First-principles data

Al3 N1 O3 (R-3m, no. 166), C substituting for N, sublattice concentration 1/4; revTPSS (remark: doubtful); total spin magnetic moment of the cell 1 Bohr magnetons